According to transition-state theory on HSE06-D3(BJ)//r2SCAN+rVV10, the etch step (*Ge)SiH2F + HF(g) + H2O(g) → *GeH + H2O(g) + SiH2F2(g) (HF breaking the last Si-Ge back bond, with H2O as the proton's relay) on H-terminated Ge(111) (one H per surface Ge atom) (1.25 nm² supercell) (remark: r2SCAN+rVV10 missed its lab check on barriers) has a log10(k/s⁻¹) for barrier crossing from the adsorbed state at 25 °C of -2.6, a log10(k/s⁻¹) for barrier crossing from the adsorbed state at 250 °C of 2.7 and a log10(k/s⁻¹) for barrier crossing from the adsorbed state at 600 °C of 5.5.

At the transition-state theory on rev-vdW-DF2//r2SCAN+rVV10 level, the reaction O-V(C5H5)* + H2O → O-V(OH)* + CpH (co-reactant's ligand exchange; following O-H* + VCp2 → O-V(C5H5)* + CpH; the grafted V is bonded to one O and one OH of the surface) on α-cristobalite SiO₂(101) with single silanols (one OH per surface Si) at 4.9 per nm² (surface cell area 1.63 nm²) (remark: r2SCAN+rVV10 missed its lab check on barriers; a lower path may exist; the products lie above the transition state) shows a log10(k/s⁻¹) from the adsorbed state at 300 °C of 4.5 and a log10(k/s⁻¹) from the adsorbed state at 400 °C of 5.6.

According to transition-state theory on HSE06-D3(BJ)//r2SCAN+rVV10 with a CCSD(T) cluster correction, the reaction N-SiMe(NMe2)2* + NH3 → N-SiMe(NH2)(NMe2)* + HNMe2 (co-reactant's ligand exchange; following N-H* + SiMe(NMe2)3 → N-SiMe(NMe2)2* + HNMe2; the grafted Si is bonded to one NH of the surface) on β-Si3N4(0001) with 6.0 NH2 and 6.0 NH per nm² (1.50 nm² cell) (remark: r2SCAN+rVV10 missed its lab check on barriers) has a log10(k/s⁻¹) from the adsorbed state at 300 °C of -4.2 and a log10(k/s⁻¹) from the adsorbed state at 400 °C of -2.0.

At the transition-state theory on RPBE//r2SCAN+rVV10 level, the reaction AsHC(CH3)3* → AsH2* + CH2C(CH3)2(g) (β-hydride elimination; the group's β H atom goes to the As atom that bore the alkyl) at the two atoms of one dimer (Si-AsHC(CH3)3 and Si-H) on otherwise H-covered Si(001)-2×1 (2.36 nm² cell) (remark: not checked against measurements; a lower path may exist; a spin crossing wasn't calculated; a structure isn't fully relaxed; its electronic state is in doubt; the saddle may be that of another motion) shows a log10(k/s⁻¹) at 400 °C of 6.4, a log10(k/s⁻¹) at 600 °C of 9.1, a log10(k/s⁻¹) at 800 °C of 10.9 and a log10(k/s⁻¹) at 1000 °C of 12.0.